Compound  Symmetry  System  Theory  Calculated band gap [eV]
TaRu2Fe  Fm-3m  (110) surface, 8.6 Å film  LDA  0.0
Fe₄ZnGa (110) surface  C2/m, No. 12  14.0 Å thick film  PBEsol  0.0